Calculated properties

diffusion of the F interstitial or interstitialcy along the Σ7 (21-30) twin boundary in WC-type TaN
functional: RPBE
remark: not checked against measurements
E_seg relative to the same defect in bulk TaN (negative = bound): -3.94 eV